Computed values

## SiHCl3/Ge(100)-(2×1) with OH and H on opposite ends of each dimer and every OH on the same side of the row, coverage 0.78 per nm², reacted: split into SiOHCl3 (with OH from the surface, unbound) and H (on Ge), 1 Si-H bond opened
rev-vdW-DF2//r2SCAN+rVV10 results
remark: not checked against measurements; other products may be lower
reactive adsorption energy E_ads vs. gas-phase adsorbate (more negative = stronger binding): -1.47 eV

## BCl3 adsorbate on OCH3-modified α-cristobalite SiO2(101) (OCH3: 4.9 nm⁻²), coverage 0.61 per nm², reacted: split into BCl2 (on O) and CH3Cl (with CH3 from the surface, unbound), 1 B-Cl bond opened
HSE06-D3//r2SCAN+rVV10 results
remark: not checked against measurements; other products may be lower
reactive adsorption energy E_ads vs. gas-phase adsorbate (more negative = stronger binding): -1.24 eV